Calculated properties

Formula, Method, Remark, Energy of formation from CH4(g) and H2(g) [eV]
cyclo[C(CH(CH3)2)CH2CH2CH(CH3)CHCH] adsorbate on the (10-15) surface of ruthenium, rev-vdW-DF2, this method missed its lab check, 5.24